Simulation summary

vdW-DF gives HfSnSi2O8 [P1] an enthalpy of mixing ΔH_mix from the C2 end members HfSi3O8 and HfSn3O8 of 3.076 meV per atom.